At the rev-vdW-DF2 level, monoclinic NbTe<sub>3</sub> (P2<sub>1</sub>/m) shows a net magnetic moment of 0.00 μB per atom.
At the HSE06+D3 level, chalcopyrite CdSiAs2 (I-42d) shows a net magnetic moment of 0.00 μB per atom.
According to HSE06+D3, rhombohedral PbCd(BO<sub>3</sub>)<sub>2</sub> (R-3) has a net magnetic moment of 0.00 μB per atom.
At the DFT (r2SCAN) level, orthorhombic YScZr<sub>3</sub>Te (Cmcm) shows a net magnetic moment of 0.00 μB per atom.
According to r²SCAN+D4, wurtzite AlSb has a net magnetic moment of 0.00 μB per atom.
According to optB86b-vdW, rhombohedral Mo<sub>2</sub>CCl<sub>2</sub> (R-3m) has a net magnetic moment of 0.00 μB per atom.
At the DFT (r2SCAN) level, orthorhombic LuOsGe (Pnma) shows a net magnetic moment of 0.00 μB per atom.
At the DFT (r2SCAN) level, hexagonal CaRu<sub>2</sub>Be<sub>3</sub> (P6/mmm) shows a net magnetic moment of 0.00 μB per atom.
According to DFT (r2SCAN), hexagonal YRe<sub>2</sub> (P6<sub>3</sub>/mmc) has a net magnetic moment of 0.00 μB per atom.
According to DFT (r2SCAN), triclinic Ag<sub>3</sub>Mo<sub>2</sub>O<sub>8</sub> (P-1) has a net magnetic moment of 0.00 μB per atom.
According to DFT (r2SCAN), CaCuSi (P63/mmc) has a net magnetic moment of 0.00 μB per atom.
According to DFT (r2SCAN), orthorhombic CsAgBeS<sub>2</sub> (Cmme) has a net magnetic moment of 0.00 μB per atom.
According to DFT (r2SCAN), Fe2TiSi (Fm-3m) has a net magnetic moment of 0.00 μB per atom.
According to DFT (r2SCAN), tetragonal Ag<sub>2</sub>ZnI<sub>4</sub> (I-4) has a net magnetic moment of 0.00 μB per atom.
According to DFT (r2SCAN), tetragonal Ca<sub>2</sub>ScHfSb<sub>2</sub> (P-4m2) (remark: the magnetic order is undecided) has a net magnetic moment of 0.00 μB per atom.
According to DFT (r2SCAN), BaCuP (P63/mmc) has a net magnetic moment of 0.00 μB per atom.